* CoPtNi (P3m1): MACE-MPA-0 (machine-learned potential) lowest optical-branch frequency at the BZ center (negative for an imaginary mode) 89.00 cm^-1